With HSE, we obtain for Ca6HfO8 (Fm-3m, #225) a 600 K lattice thermal conductivity (LTC) along a from the Peierls–Boltzmann equation using HSE06 of 3.43 W/m-K, a b-axis lattice thermal conductivity at 600 K (HSE06, phonon BTE) of 3.43 W/m-K, a lattice thermal conductivity along the c axis at 600 K (BTE, HSE06) of 3.43 W/m-K, a κ-weighted median phonon MFP (HSE06, BTE, 600 K) of 21.2 nm, a directionally averaged lattice thermal conductivity κL of the isotopically pure crystal at 600 K from the HSE06 phonon BTE of 3.44 W/m-K and a 4ph share of the total scattering rate of heat-carrying phonons at 600 K (HSE06 phonon BTE) of 8.2 %.